monoclinic O2Zr (P2_1/c), pair made of germanium at the zirconium position and an oxygen vacancy, charge -1, spin 1/2, on the O site with 3 Zr at a mean 2.09 Å, about C1 symmetry, nucleus: Zr with 6 O at 2.04 to 2.28 Å, 2.89 Å from the atom with the most spin | DFT-HSE06 (remark: the isotropic part lacks core polarization) | ⁹¹Zr anisotropic hyperfine coupling constant b (A∥ = a + 2b) -10.8 MHz
ordered Hf0.5Zr0.5O2 (Pc), pair made of lanthanum at the hafnium position and tantalum at the hafnium position, polar orthorhombic phase, Hf and Zr in alternate (001) planes, charge -1, spin 1/2, about C1 symmetry, nucleus: Zr with 7 O at 2.04 to 2.26 Å, 3.45 Å from the atom with the most spin | DFT-HSE06 (remark: hardly checked against measurements for such a metal; the isotropic part lacks core polarization) | ⁹¹Zr anisotropic hyperfine coupling constant b (A∥ = a + 2b) -0.45 MHz
O4SiZr (I4_1/amd), pair made of aluminum at the silicon position and hydrogen at an interstitial site, charge -1, spin 1/2, about C1 symmetry, nucleus: Zr with 8 O at 2.17 to 2.34 Å and 1 H at 2.49 Å, with the most spin | DFT-HSE06 (remark: hardly checked against measurements for such a metal; this charge is never the stable one; the orbital term is left out, and may be large; the isotropic part lacks core polarization) | ⁹¹Zr anisotropic hyperfine coupling constant b (A∥ = a + 2b) 26.8 MHz
α-quartz O2Si, pair made of tin at the silicon position and zirconium at the silicon position, charge +1, spin 1/2, about C1 symmetry, nucleus: Zr with 6 O at 1.89 to 2.74 Å, part of the defect, 2.33 Å from the atom with the most spin | PBEsol on HSE06 geometries (remark: the isotropic part lacks core polarization) | ⁹¹Zr anisotropic hyperfine coupling constant b (A∥ = a + 2b) 0.19 MHz
hexagonal La2O3, pair made of yttrium at the lanthanum position and zirconium at the lanthanum position, charge 0, spin 1/2, about Cs symmetry, nucleus: Zr with 5 O at 2.06 to 2.13 Å, part of the defect and with the most spin | DD-PBE0 on HSE06 geometries (remark: this charge is never the stable one; the isotropic part lacks core polarization) | ⁹¹Zr anisotropic hyperfine coupling constant b (A∥ = a + 2b) -7.12 MHz
bixbyite In2O3 (Ia-3), pair made of zirconium at the indium position and a native oxygen interstitial, charge 0, spin 1/2, on the In site with 6 O at a mean 2.19 Å, about C1 symmetry, nucleus: Zr with 7 O at 2.01 to 2.23 Å, part of the defect, 2.01 Å from the atom with the most spin | PBEsol on HSE06 geometries (remark: this charge is never the stable one; the isotropic part lacks core polarization) | ⁹¹Zr anisotropic hyperfine coupling constant b (A∥ = a + 2b) 0.49 MHz
baddeleyite-type HfO2, pair made of strontium at the hafnium position and zirconium at the hafnium position, charge -1, spin 1/2, about C1 symmetry, nucleus: Zr with 7 O at 1.94 to 2.29 Å, part of the defect, 3.84 Å from the atom with the most spin | DFT-HSE06 (remark: the isotropic part lacks core polarization) | ⁹¹Zr anisotropic hyperfine coupling constant b (A∥ = a + 2b) -0.09 MHz
w-AlN, pair made of zirconium at the aluminum position and a nitrogen vacancy, charge -1, spin 1/2, about Cs symmetry, nucleus: Zr with 4 N at 2.12 to 2.86 Å, part of the defect and with the most spin | DFT-HSE06 (remark: hardly checked against measurements for such a metal; the orbital term is left out, and may be large; the isotropic part lacks core polarization) | ⁹¹Zr anisotropic hyperfine coupling constant b (A∥ = a + 2b) -30.4 MHz